Computed values

r2SCAN+rVV10//rev-vdW-DF2 gives the surface reaction AlH2_ads → AlH_ads + H_ads on single-crystal Ru(0001) (remark: this method puts whole depositions too far uphill) a reaction energy with each species adsorbed separately of -0.15 eV.